Task: estimate the r²SCAN result for Cl at the Σ11 (113) symmetric tilt grain boundary about [1-10] in bcc W (most stable interstitial site, solute coverage of 1 atom per 1.00 nm²) (remark: this method missed its lab check).
Answer: ΔE_seg (bulk W substitutional reference, negative = exothermic segregation) -3.28 eV